First-principles data

With r2SCAN+rVV10, we obtain for NbSeBr3 (No. 13) a DOS effective mass md* of the conduction band of 2.1 mₑ, an effective density of states in the conduction band at 300 K of 7.6e+19 per cm³, an energy of the next conduction band above the lowest one of 0.25 eV, a hole effective mass mh* of 2.3 mₑ, a hole DOS mass mdh of 2.3 mₑ and a VB effective density of states at 300 K of 8.5e+19 per cm³. Calculations on rubidium potassium iron bromide (Rb3K3FeBr8) (No. 12) with r2SCAN+U+rVV10 yield a DOS effective mass md* of the conduction band of 6.8 mₑ, an effective density of states in the conduction band at 300 K of 4.5e+20 per cm³, an energy distance to the next-lowest conduction band with the same spin orientation of 0.25 eV, an energy of the opposite-spin conduction band minimum above the CBM of 0.48 eV, a hole effective mass mh* of 33 mₑ and a hole DOS mass mdh of 6.5 mₑ. Calculations on NaLi2MnH6 (R3) with r2SCAN yield a DOS effective mass md* of the conduction band of 3.4 mₑ, an effective density of states in the conduction band at 300 K of 1.6e+20 per cm³, an energy distance to the next-lowest conduction band with the same spin orientation of 0.19 eV, an energy of the opposite-spin conduction band minimum above the CBM of 0.42 eV, a hole effective mass mh* of 6.0 mₑ and a hole DOS mass mdh of 4.2 mₑ. Calculations on layered perovskite ZnK2F4 with r2SCAN yield a DOS effective mass md* of the conduction band of 0.53 mₑ, an effective density of states in the conduction band at 300 K of 9.7e+18 per cm³, an energy of the next conduction band above the lowest one of 2.85 eV, a hole effective mass mh* of 1.3 mₑ, a hole DOS mass mdh of 3.1 mₑ and a VB effective density of states at 300 K of 1.4e+20 per cm³. Calculations on Fe2CdI2Br6 (No. 147) with r2SCAN+U+rVV10 yield a DOS effective mass md* of the conduction band of 20 mₑ, an effective density of states in the conduction band at 300 K of 2.3e+21 per cm³, an energy distance to the next-lowest conduction band with the same spin orientation of 0.00 eV, a hole effective mass mh* of 4.1 mₑ, a hole DOS mass mdh of 6.0 mₑ and a VB effective density of states at 300 K of 3.7e+20 per cm³. With r2SCAN+rVV10, we obtain for rubidium tin bismuth antimonide (Rb2Sn2BiSb) (No. 156) a DOS effective mass md* of the conduction band of 0.11 mₑ, an effective density of states in the conduction band at 300 K of 9.2e+17 per cm³, an energy of the next conduction band above the lowest one of 0.49 eV, a hole effective mass mh* of 0.27 mₑ, a hole DOS mass mdh of 0.79 mₑ and a VB effective density of states at 300 K of 1.8e+19 per cm³. With r2SCAN, we obtain for WAmRaKO6 (No. 216) a DOS effective mass md* of the conduction band of 6.4 mₑ, an effective density of states in the conduction band at 300 K of 4e+20 per cm³, an energy distance to the next-lowest conduction band with the same spin orientation of 0.41 eV, an energy of the opposite-spin conduction band minimum above the CBM of 0.63 eV, a hole effective mass mh* of 1.8 mₑ and a hole DOS mass mdh of 4.2 mₑ. Calculations on silver indium fluoride (Ag5InF8) (No. 12) with r2SCAN yield a DOS effective mass md* of the conduction band of 0.49 mₑ, an effective density of states in the conduction band at 300 K of 8.7e+18 per cm³, an energy of the next conduction band above the lowest one of 4.17 eV, a hole effective mass mh* of 9.9 mₑ, a hole DOS mass mdh of 16 mₑ and a VB effective density of states at 300 K of 1.6e+21 per cm³. Calculations on cesium neodymium neptunium oxide (Cs2NdNpO6) (No. 225) with r2SCAN yield a DOS effective mass md* of the conduction band of 45 mₑ, an effective density of states in the conduction band at 300 K of 7.7e+21 per cm³, an energy of the next conduction band above the lowest one of 0.75 eV, a hole effective mass mh* of 2.9 mₑ, a hole DOS mass mdh of 10 mₑ and a VB effective density of states at 300 K of 8.3e+20 per cm³. With r2SCAN+rVV10, we obtain for Ac2SiCl2 (No. 164) a DOS effective mass md* of the conduction band of 1.0 mₑ, an effective density of states in the conduction band at 300 K of 2.5e+19 per cm³, an energy of the next conduction band above the lowest one of 2.12 eV, a hole effective mass mh* of 1.8 mₑ, a hole DOS mass mdh of 7.2 mₑ and a VB effective density of states at 300 K of 4.8e+20 per cm³. Calculations on Sr3Hf2TiO9 (P-3m1) with r2SCAN yield a DOS effective mass md* of the conduction band of 2.2 mₑ, an effective density of states in the conduction band at 300 K of 8.4e+19 per cm³, an energy of the next conduction band above the lowest one of 0.00 eV, a hole effective mass mh* of 2.0 mₑ, a hole DOS mass mdh of 5.4 mₑ and a VB effective density of states at 300 K of 3.2e+20 per cm³. With r2SCAN+rVV10, we obtain for monoclinic K2TeBr6 a DOS effective mass md* of the conduction band of 0.88 mₑ, an effective density of states in the conduction band at 300 K of 2.1e+19 per cm³, an energy of the next conduction band above the lowest one of 0.01 eV, a hole effective mass mh* of 2.1 mₑ, a hole DOS mass mdh of 2.8 mₑ and a VB effective density of states at 300 K of 1.2e+20 per cm³.